Computed values

- gaseous Ir(allyl)2, name: bis(allyl)iridium: binary-encounter-Bethe (BEB) theory on G0W0 levels//ωB97X-D3(BJ) (remark: not checked against measurements) total cross section for ionization by electron impact at 50 eV 24.0 Å², total cross section for ionization by electron impact at 70 eV 24.9 Å², total cross section for ionization by electron impact at 100 eV 23.9 Å², total cross section for ionization by electron impact at 200 eV 18.6 Å², total cross section for ionization by electron impact at 500 eV 10.8 Å², total cross section for ionization by electron impact at 1000 eV 6.54 Å²
- gaseous GaMe(NMe2)2, name: bis(dimethylamido)(methyl)gallium: binary-encounter-Bethe (BEB) theory on G0W0 levels//ωB97X-D3(BJ) (remark: not checked against measurements) total cross section for ionization by electron impact at 50 eV 22.6 Å², total cross section for ionization by electron impact at 70 eV 23.9 Å², total cross section for ionization by electron impact at 100 eV 23.3 Å², total cross section for ionization by electron impact at 200 eV 18.6 Å², total cross section for ionization by electron impact at 500 eV 11.2 Å², total cross section for ionization by electron impact at 1000 eV 6.87 Å²
- gaseous RuCp(SiH3)(CO), name: carbonyl(cyclopentadienyl)(silyl)ruthenium: binary-encounter-Bethe (BEB) theory on G0W0 levels//ωB97X-D3(BJ) (remark: not checked against measurements) total cross section for ionization by electron impact at 50 eV 25.2 Å², total cross section for ionization by electron impact at 70 eV 26.4 Å², total cross section for ionization by electron impact at 100 eV 25.5 Å², total cross section for ionization by electron impact at 200 eV 20.2 Å², total cross section for ionization by electron impact at 500 eV 11.9 Å², total cross section for ionization by electron impact at 1000 eV 7.18 Å²
- gaseous BMe(OH), name: hydroxo(methyl)boron: binary-encounter-Bethe (BEB) theory on G0W0 levels//ωB97X-D3(BJ) (remark: not checked against measurements) total cross section for ionization by electron impact at 50 eV 6.69 Å², total cross section for ionization by electron impact at 70 eV 7.14 Å², total cross section for ionization by electron impact at 100 eV 7.00 Å², total cross section for ionization by electron impact at 200 eV 5.62 Å², total cross section for ionization by electron impact at 500 eV 3.33 Å², total cross section for ionization by electron impact at 1000 eV 2.03 Å²
- gaseous ScCp2(SiH3), name: bis(cyclopentadienyl)(silyl)scandium: binary-encounter-Bethe (BEB) theory on Hartree-Fock orbitals with an ωB97M-V threshold (remark: not checked against measurements) total cross section for ionization by electron impact at 50 eV 28.2 Å², total cross section for ionization by electron impact at 70 eV 29.3 Å², total cross section for ionization by electron impact at 100 eV 28.2 Å², total cross section for ionization by electron impact at 200 eV 22.0 Å², total cross section for ionization by electron impact at 500 eV 12.7 Å², total cross section for ionization by electron impact at 1000 eV 7.69 Å²
- gaseous Rh(Me-amd)(CO), name: carbonyl(N,N'-dimethylacetamidinato)rhodium: binary-encounter-Bethe (BEB) theory on G0W0 levels//ωB97X-D3(BJ) (remark: not checked against measurements) total cross section for ionization by electron impact at 50 eV 25.2 Å², total cross section for ionization by electron impact at 70 eV 26.7 Å², total cross section for ionization by electron impact at 100 eV 26.2 Å², total cross section for ionization by electron impact at 200 eV 21.1 Å², total cross section for ionization by electron impact at 500 eV 12.6 Å², total cross section for ionization by electron impact at 1000 eV 7.69 Å²
- gaseous CoCp(N2), name: (cyclopentadienyl)(dinitrogen)cobalt: binary-encounter-Bethe (BEB) theory on G0W0 levels//ωB97X-D3(BJ) (remark: not checked against measurements) total cross section for ionization by electron impact at 50 eV 17.8 Å², total cross section for ionization by electron impact at 70 eV 19.2 Å², total cross section for ionization by electron impact at 100 eV 19.3 Å², total cross section for ionization by electron impact at 200 eV 16.2 Å², total cross section for ionization by electron impact at 500 eV 10.2 Å², total cross section for ionization by electron impact at 1000 eV 6.34 Å²
- gaseous Ni(NMe2)2, name: bis(dimethylamido)nickel: binary-encounter-Bethe (BEB) theory on G0W0 levels//ωB97X-D3(BJ) (remark: not checked against measurements; a ground state's spin is unsure) total cross section for ionization by electron impact at 50 eV 19.9 Å², total cross section for ionization by electron impact at 70 eV 21.3 Å², total cross section for ionization by electron impact at 100 eV 21.1 Å², total cross section for ionization by electron impact at 200 eV 17.5 Å², total cross section for ionization by electron impact at 500 eV 10.8 Å², total cross section for ionization by electron impact at 1000 eV 6.71 Å²
- gaseous Rh(MeCp)(CO), name: carbonyl(methylcyclopentadienyl)rhodium: binary-encounter-Bethe (BEB) theory on G0W0 levels//ωB97X-D3(BJ) (remark: not checked against measurements; a ground state's spin is unsure) total cross section for ionization by electron impact at 50 eV 24.1 Å², total cross section for ionization by electron impact at 70 eV 25.4 Å², total cross section for ionization by electron impact at 100 eV 24.9 Å², total cross section for ionization by electron impact at 200 eV 20.0 Å², total cross section for ionization by electron impact at 500 eV 11.9 Å², total cross section for ionization by electron impact at 1000 eV 7.23 Å²
- gaseous Sr(allyl)2, name: bis(allyl)strontium: binary-encounter-Bethe (BEB) theory on G0W0 levels//ωB97X-D3(BJ) (remark: not checked against measurements) total cross section for ionization by electron impact at 50 eV 20.9 Å², total cross section for ionization by electron impact at 70 eV 21.2 Å², total cross section for ionization by electron impact at 100 eV 20.0 Å², total cross section for ionization by electron impact at 200 eV 15.2 Å², total cross section for ionization by electron impact at 500 eV 8.66 Å², total cross section for ionization by electron impact at 1000 eV 5.18 Å²
- gaseous Ru(CO)4(NMe3), name: tetracarbonyl(trimethylamine)ruthenium: binary-encounter-Bethe (BEB) theory on G0W0 levels//ωB97X-D3(BJ) (remark: not checked against measurements) total cross section for ionization by electron impact at 50 eV 27.2 Å², total cross section for ionization by electron impact at 70 eV 29.5 Å², total cross section for ionization by electron impact at 100 eV 29.4 Å², total cross section for ionization by electron impact at 200 eV 24.3 Å², total cross section for ionization by electron impact at 500 eV 14.7 Å², total cross section for ionization by electron impact at 1000 eV 9.06 Å²
- gaseous Y(OMe), name: methoxoyttrium: binary-encounter-Bethe (BEB) theory on G0W0 levels//ωB97X-D3(BJ) (remark: not checked against measurements) total cross section for ionization by electron impact at 50 eV 11.4 Å², total cross section for ionization by electron impact at 70 eV 11.3 Å², total cross section for ionization by electron impact at 100 eV 10.6 Å², total cross section for ionization by electron impact at 200 eV 8.07 Å², total cross section for ionization by electron impact at 500 eV 4.65 Å², total cross section for ionization by electron impact at 1000 eV 2.80 Å²
- gaseous Hf(NHMe)(NMe2)3, name: tris(dimethylamido)(methylamido)hafnium: binary-encounter-Bethe (BEB) theory on G0W0 levels//ωB97X-D3(BJ) (remark: not checked against measurements) total cross section for ionization by electron impact at 50 eV 36.0 Å², total cross section for ionization by electron impact at 70 eV 37.9 Å², total cross section for ionization by electron impact at 100 eV 36.6 Å², total cross section for ionization by electron impact at 200 eV 28.9 Å², total cross section for ionization by electron impact at 500 eV 16.8 Å², total cross section for ionization by electron impact at 1000 eV 10.2 Å²
- gaseous CuCp(NH3), name: ammine(cyclopentadienyl)copper: binary-encounter-Bethe (BEB) theory on G0W0 levels//ωB97X-D3(BJ) (remark: not checked against measurements) total cross section for ionization by electron impact at 50 eV 19.0 Å², total cross section for ionization by electron impact at 70 eV 20.3 Å², total cross section for ionization by electron impact at 100 eV 20.2 Å², total cross section for ionization by electron impact at 200 eV 17.0 Å², total cross section for ionization by electron impact at 500 eV 10.7 Å², total cross section for ionization by electron impact at 1000 eV 6.75 Å²
- gaseous TaF, name: tantalum monofluoride: binary-encounter-Bethe (BEB) theory on G0W0 levels//ωB97X-D3(BJ) (remark: not checked against measurements) total cross section for ionization by electron impact at 50 eV 7.61 Å², total cross section for ionization by electron impact at 70 eV 7.63 Å², total cross section for ionization by electron impact at 100 eV 7.22 Å², total cross section for ionization by electron impact at 200 eV 5.65 Å², total cross section for ionization by electron impact at 500 eV 3.34 Å², total cross section for ionization by electron impact at 1000 eV 2.04 Å²
- gaseous HfCl(NMe2)2, name: chlorobis(dimethylamido)hafnium: binary-encounter-Bethe (BEB) theory on G0W0 levels//ωB97X-D3(BJ) (remark: not checked against measurements) total cross section for ionization by electron impact at 50 eV 25.0 Å², total cross section for ionization by electron impact at 70 eV 26.1 Å², total cross section for ionization by electron impact at 100 eV 25.1 Å², total cross section for ionization by electron impact at 200 eV 19.6 Å², total cross section for ionization by electron impact at 500 eV 11.4 Å², total cross section for ionization by electron impact at 1000 eV 6.85 Å²
- gaseous Mo(C6H6)2, name: bis(benzene)molybdenum: binary-encounter-Bethe (BEB) theory on G0W0 levels//ωB97X-D3(BJ) (remark: not checked against measurements) total cross section for ionization by electron impact at 50 eV 38.5 Å², total cross section for ionization by electron impact at 70 eV 39.5 Å², total cross section for ionization by electron impact at 100 eV 37.6 Å², total cross section for ionization by electron impact at 200 eV 29.1 Å², total cross section for ionization by electron impact at 500 eV 16.8 Å², total cross section for ionization by electron impact at 1000 eV 10.1 Å²
- gaseous Ag(NH3), name: amminesilver: binary-encounter-Bethe (BEB) theory on G0W0 levels//ωB97X-D3(BJ) (remark: not checked against measurements) total cross section for ionization by electron impact at 50 eV 10.1 Å², total cross section for ionization by electron impact at 70 eV 10.4 Å², total cross section for ionization by electron impact at 100 eV 10.1 Å², total cross section for ionization by electron impact at 200 eV 8.25 Å², total cross section for ionization by electron impact at 500 eV 5.03 Å², total cross section for ionization by electron impact at 1000 eV 3.10 Å²
- gaseous In(NEtMe)2, name: bis(ethylmethylamido)indium: binary-encounter-Bethe (BEB) theory on G0W0 levels//ωB97X-D3(BJ) (remark: not checked against measurements) total cross section for ionization by electron impact at 50 eV 27.3 Å², total cross section for ionization by electron impact at 70 eV 28.7 Å², total cross section for ionization by electron impact at 100 eV 27.8 Å², total cross section for ionization by electron impact at 200 eV 22.1 Å², total cross section for ionization by electron impact at 500 eV 13.0 Å², total cross section for ionization by electron impact at 1000 eV 7.94 Å²
- gaseous SiCl, name: chlorosilylidyne radical: binary-encounter-Bethe (BEB) theory on G0W0 levels//ωB97X-D3(BJ) (remark: not checked against measurements) total cross section for ionization by electron impact at 50 eV 7.44 Å², total cross section for ionization by electron impact at 70 eV 7.38 Å², total cross section for ionization by electron impact at 100 eV 6.79 Å², total cross section for ionization by electron impact at 200 eV 4.97 Å², total cross section for ionization by electron impact at 500 eV 2.74 Å², total cross section for ionization by electron impact at 1000 eV 1.62 Å²
- gaseous Si(OH), name: hydroxosilicon: binary-encounter-Bethe (BEB) theory on G0W0 levels//ωB97X-D3(BJ) (remark: not checked against measurements) total cross section for ionization by electron impact at 50 eV 5.70 Å², total cross section for ionization by electron impact at 70 eV 5.79 Å², total cross section for ionization by electron impact at 100 eV 5.48 Å², total cross section for ionization by electron impact at 200 eV 4.22 Å², total cross section for ionization by electron impact at 500 eV 2.44 Å², total cross section for ionization by electron impact at 1000 eV 1.47 Å²
- gaseous Ru(dmbd)(CO)2, name: dicarbonyl(2,3-dimethylbutadiene)ruthenium: binary-encounter-Bethe (BEB) theory on G0W0 levels//ωB97X-D3(BJ) (remark: not checked against measurements) total cross section for ionization by electron impact at 50 eV 27.3 Å², total cross section for ionization by electron impact at 70 eV 29.0 Å², total cross section for ionization by electron impact at 100 eV 28.4 Å², total cross section for ionization by electron impact at 200 eV 22.9 Å², total cross section for ionization by electron impact at 500 eV 13.6 Å², total cross section for ionization by electron impact at 1000 eV 8.32 Å²
- gaseous Se(NMe2), name: (dimethylamido)selenium: binary-encounter-Bethe (BEB) theory on G0W0 levels//ωB97X-D3(BJ) (remark: not checked against measurements) total cross section for ionization by electron impact at 50 eV 12.7 Å², total cross section for ionization by electron impact at 70 eV 13.1 Å², total cross section for ionization by electron impact at 100 eV 12.4 Å², total cross section for ionization by electron impact at 200 eV 9.55 Å², total cross section for ionization by electron impact at 500 eV 5.47 Å², total cross section for ionization by electron impact at 1000 eV 3.28 Å²
- gaseous LuH2, name: lutetium dihydride: binary-encounter-Bethe (BEB) theory on G0W0 levels//ωB97X-D3(BJ) (remark: not checked against measurements) total cross section for ionization by electron impact at 50 eV 6.36 Å², total cross section for ionization by electron impact at 70 eV 6.44 Å², total cross section for ionization by electron impact at 100 eV 6.17 Å², total cross section for ionization by electron impact at 200 eV 5.05 Å², total cross section for ionization by electron impact at 500 eV 3.38 Å², total cross section for ionization by electron impact at 1000 eV 2.31 Å²
- gaseous NiCp2, name: bis(cyclopentadienyl)nickel: binary-encounter-Bethe (BEB) theory on G0W0 levels//ωB97X-D3(BJ) (remark: not checked against measurements) total cross section for ionization by electron impact at 50 eV 26.4 Å², total cross section for ionization by electron impact at 70 eV 28.0 Å², total cross section for ionization by electron impact at 100 eV 27.5 Å², total cross section for ionization by electron impact at 200 eV 22.4 Å², total cross section for ionization by electron impact at 500 eV 13.7 Å², total cross section for ionization by electron impact at 1000 eV 8.45 Å²
- gaseous RhCp(SMe2), name: (cyclopentadienyl)(dimethyl sulfide)rhodium: binary-encounter-Bethe (BEB) theory on G0W0 levels//ωB97X-D3(BJ) (remark: not checked against measurements; a ground state's spin is unsure) total cross section for ionization by electron impact at 50 eV 31.1 Å², total cross section for ionization by electron impact at 70 eV 32.2 Å², total cross section for ionization by electron impact at 100 eV 30.9 Å², total cross section for ionization by electron impact at 200 eV 24.1 Å², total cross section for ionization by electron impact at 500 eV 14.0 Å², total cross section for ionization by electron impact at 1000 eV 8.47 Å²
- gaseous WCl(OH), name: chloro(hydroxo)tungsten: binary-encounter-Bethe (BEB) theory on G0W0 levels//ωB97X-D3(BJ) (remark: not checked against measurements; a ground state's spin is unsure) total cross section for ionization by electron impact at 50 eV 11.4 Å², total cross section for ionization by electron impact at 70 eV 11.7 Å², total cross section for ionization by electron impact at 100 eV 11.2 Å², total cross section for ionization by electron impact at 200 eV 8.78 Å², total cross section for ionization by electron impact at 500 eV 5.12 Å², total cross section for ionization by electron impact at 1000 eV 3.10 Å²
- gaseous Mo(MeCp)(CO), name: carbonyl(methylcyclopentadienyl)molybdenum: binary-encounter-Bethe (BEB) theory on G0W0 levels//ωB97X-D3(BJ) (remark: not checked against measurements; a ground state's spin is unsure) total cross section for ionization by electron impact at 50 eV 25.2 Å², total cross section for ionization by electron impact at 70 eV 26.2 Å², total cross section for ionization by electron impact at 100 eV 25.3 Å², total cross section for ionization by electron impact at 200 eV 19.9 Å², total cross section for ionization by electron impact at 500 eV 11.6 Å², total cross section for ionization by electron impact at 1000 eV 7.04 Å²
- gaseous As(NEt2)2(OH), name: bis(diethylamino)(hydroxy)arsine: binary-encounter-Bethe (BEB) theory on Hartree-Fock orbitals with an ωB97M-V threshold (remark: not checked against measurements) total cross section for ionization by electron impact at 50 eV 28.1 Å², total cross section for ionization by electron impact at 70 eV 30.2 Å², total cross section for ionization by electron impact at 100 eV 29.6 Å², total cross section for ionization by electron impact at 200 eV 23.7 Å², total cross section for ionization by electron impact at 500 eV 14.0 Å², total cross section for ionization by electron impact at 1000 eV 8.49 Å²
- gaseous Sc(OH), name: hydroxoscandium: binary-encounter-Bethe (BEB) theory on G0W0 levels//ωB97X-D3(BJ) (remark: not checked against measurements; spin-contaminated) total cross section for ionization by electron impact at 50 eV 7.32 Å², total cross section for ionization by electron impact at 70 eV 7.36 Å², total cross section for ionization by electron impact at 100 eV 6.98 Å², total cross section for ionization by electron impact at 200 eV 5.45 Å², total cross section for ionization by electron impact at 500 eV 3.20 Å², total cross section for ionization by electron impact at 1000 eV 1.95 Å²
- gaseous ZrMeF2, name: difluoro(methyl)zirconium: binary-encounter-Bethe (BEB) theory on G0W0 levels//ωB97X-D3(BJ) (remark: not checked against measurements) total cross section for ionization by electron impact at 50 eV 9.41 Å², total cross section for ionization by electron impact at 70 eV 10.2 Å², total cross section for ionization by electron impact at 100 eV 10.2 Å², total cross section for ionization by electron impact at 200 eV 8.56 Å², total cross section for ionization by electron impact at 500 eV 5.28 Å², total cross section for ionization by electron impact at 1000 eV 3.27 Å²